Simulation summary

Cs2Cu2GeBr6 (#12); r2SCAN+rVV10; energy above hull 45 meV/atom; cohesive energy 3.10 eV/atom; density 4.53 g/cm³